C (Fd-3m), Hf on C's site, charge -1, spin 1/2, about D2d symmetry, nucleus: C with 4 C at 1.51 to 1.54 Å, 5.07 Å from the atom with the most spin, mean of 8 alike / HSE06 / ¹³C Fermi contact term a: 4.96 MHz / dipolar ¹³C hyperfine coupling constant T (A∥ = a_iso + 2T): -0.05 MHz / local spin population from Voronoi analysis: 0.002 electrons / integrated s spin density inside the atomic PAW sphere: 0.001 electrons
4H-silicon carbide, Sc-F pair (Sc_Si–Fᵢ), 4H polytype, charge -1, spin 1/2, on the quasi-cubic site of Si, about C1 symmetry, nucleus: C with 4 Si at 1.87 to 1.90 Å, 2.69 Å from the atom with the most spin / HSE06 (remark: this charge is never the stable one) / ¹³C Fermi contact term a: 33.3 MHz / dipolar ¹³C hyperfine coupling constant T (A∥ = a_iso + 2T): 9.22 MHz / local spin population from Voronoi analysis: 0.086 electrons / integrated s spin density inside the atomic PAW sphere: 0.006 electrons / net p-electron spin within the atom's projector augmented-wave sphere: 0.049 electrons